DFT results

cubic antiperovskite Ni3CuN was studied in r2SCAN, where its density equals 8.31 g/cm³, its energy above competing phases equals -13 meV/atom, its cohesive energy equals 4.53 eV/atom and its states at Fermi level equals 0.63 per eV per atom. Within the study of a defect in HSE06 (with r2SCAN's lattice and size correction), Zr on Y's site in M-YTaO4 (C2/c) is found to have a dopant donor level below the conduction-band bottom, by HSE06 of 0.74 eV, a defect's acceptor level by HSE06, above the valence-band top of 5.38 eV and a defect's deepest level by HSE06, from the nearer band edge of 0.74 eV.